Simulation summary

HSE06 hybrid DFT run on Ba3Mn2O8 (space group R-3m) finished: theoretical band gap = 3.70 eV
r2SCAN meta-GGA run on Ga16SnGe7S8(114) slab (space group I-4) finished: surface energy = 0.70 J/m2
r2SCAN meta-GGA run on Mn7GeN2(001) slab (space group P4/mmm) finished: surface energy = 1.12 J/m2
DFT (PBEsol) run on Au7Hg(110) slab (space group Fm-3m) finished: work function = 4.99 eV
HSE06 hybrid DFT run on Na2MgBr2Cl2 (space group Pbam) finished: theoretical least direct gap = 5.39 eV
HSE06 hybrid DFT run on ZnGaSbTe (space group Pmn21) finished: theoretical band gap = 1.49 eV
r2SCAN meta-GGA run on U2NiSb4 (space group P-4m2) finished: largest atomic moment = 2.38 μB, magnetisation = 0.00 T, size of the spin polarisation at Fermi level = 0.00 %, lead of parallel spins over the best other order = -63 meV per magnetic atom
r2SCAN+rVV10 run on Cd3BeSe4 (space group P-43m) finished: density = 5.48 g/cm³, energy above competing phases = 37 meV/atom, cohesive energy = 3.08 eV/atom